* post-titanite CaGe2O5: LMBJ calculated widest gap near the Fermi level 5.162 eV, calculated gap between filled and empty levels 5.162 eV
* Cu4In3GaO8 [P2/m], neutral In interstitial, 32-atom cell: HSE06 calculated widest gap near the Fermi level 0.497 eV, calculated gap between filled and empty levels 0.000 eV
* o-HfO2 [Pca21]: rev-vdW-DF2 calculated widest gap near the Fermi level 4.397 eV, calculated gap between filled and empty levels 4.397 eV [measured: HfO2 (phase not stated): band gap = 6.0 eV]
* Fr2RbSb [P63/mmc], Bi substituting for Sb, 1 in 8: r2SCANh calculated widest gap near the Fermi level 0.424 eV, calculated gap between filled and empty levels 0.424 eV
* Li2MnF5 [P-1]: HSE06 calculated widest gap near the Fermi level 4.364 eV, calculated gap between filled and empty levels 4.364 eV, largest spin moment on one atom 3.455 μB
* trigonal Hf2 S3 Se1 [P3m1], Cl replacing S (ClS) (site 1 of 3), 1 in 12: vdW-DF2 (remark: doubtful) calculated widest gap near the Fermi level 0.458 eV
* In2Al3P2As3 [Cm], neutral Al-on-P antisite (next to 4 Al), 30-atom cell: HSE06 (remark: doubtful) calculated widest gap near the Fermi level 0.768 eV, net spin moment of the cell 0.250 μB, largest spin moment on one atom 0.050 μB
* MgH6Cu3O6Cl2 [P-3m1], neutral Mg-on-Cu antisite, 36-atom cell: PBEsol calculated widest gap near the Fermi level 1.685 eV, calculated gap between filled and empty levels 0.245 eV
* orthorhombic Cd3 Mg1 Se1 Te3 [Pmm2], neutral Te vacancy (VTe) (site 1 of 3), 32-atom cell: HSE06 calculated widest gap near the Fermi level 1.744 eV, calculated gap between filled and empty levels 1.744 eV
* tetragonal Bi2 O2 Se1 [I4/mmm], Te replacing Se (TeSe), 1 in 5: mBJ calculated widest gap near the Fermi level 0.992 eV, calculated gap between filled and empty levels 0.992 eV
* monoclinic Al6 As6 Ga1 Sb1 [Cm]: HSE06 calculated widest gap near the Fermi level 1.655 eV, calculated gap between filled and empty levels 1.655 eV
* hexagonal As3 H1 Sr5 [P63/mcm], S replacing As (SAs), 1 in 12: HSE06 calculated widest gap near the Fermi level 1.399 eV, calculated gap between filled and empty levels 0.000 eV
* triclinic strontium chloride SrCl4 [P-1], Te replacing Cl (TeCl) (site 3 of 4), 1 in 24: PBEsol calculated widest gap near the Fermi level 1.142 eV, calculated gap between filled and empty levels 0.410 eV
* Mo3 Se4 Te4 W1, neutral Mo antisite on the Se site (MoSe) (site 3 of 4) in a sheet, 72-atom cell: rMS-RPBEl (remark: doubtful) calculated widest gap near the Fermi level 0.431 eV
* ZrO2 [C2/m], neutral Zr vacancy (site 1 of 2), 36-atom cell: r2SCAN calculated widest gap near the Fermi level 3.070 eV, calculated gap between filled and empty levels 0.259 eV [measured: undoped ZrO2 (phase not stated): band gap = 5.8 eV (indirect)]
* monoclinic gallium aluminum nitride Ga5AlN6 [Pm], neutral O interstitial (O_{i}), 24-atom cell: N12-SX calculated widest gap near the Fermi level 3.610 eV, calculated gap between filled and empty levels 3.610 eV
* trigonal Al6 As7 In2 Sb1 [P3m1]: HSE06 calculated widest gap near the Fermi level 0.284 eV, calculated gap between filled and empty levels 0.284 eV
* 6H-Ba3CaRu2O9: GW (G₀W₀@r2SCAN) (remark: not the ground state; doubtful: a missing or small moment may come from starting with too little spin, or none) calculated widest gap near the Fermi level 1.724 eV, calculated gap between filled and empty levels 1.724 eV
* rhombohedral manganese indium tantalum oxide Mn2InTaO6 [R3], neutral Mn antisite on the In site (MnIn), 40-atom cell: HSE06 (remark: doubtful) calculated widest gap near the Fermi level 2.036 eV
* tetragonal Cd1 Cu2 Ge1 Te4 [I-42m]: HSE06 (remark: doubtful) calculated widest gap near the Fermi level 0.678 eV
* Mg3GeSi4N8 [C2], neutral Si vacancy (site 1 of 3), 32-atom cell: r2SCAN+rVV10 (remark: doubtful) calculated widest gap near the Fermi level 0.570 eV
* orthorhombic lithium magnesium indium oxide LiMgInO3 [Imm2], S replacing O (SO) (site 3 of 3), 1 in 15: TM calculated widest gap near the Fermi level 2.375 eV, calculated gap between filled and empty levels 2.375 eV
* tetragonal Ge1 Hf1 O8 Sn2 [P-4m2], N replacing O (NO) (next to 1 Hf and 2 Sn), 1 in 16: r2SCAN calculated widest gap near the Fermi level 1.309 eV, calculated gap between filled and empty levels 1.309 eV
* RbK2SbBr6 [R3], O substituting for Br (site 2 of 2), 1 in 18: r2SCAN calculated widest gap near the Fermi level 2.619 eV, calculated gap between filled and empty levels 0.495 eV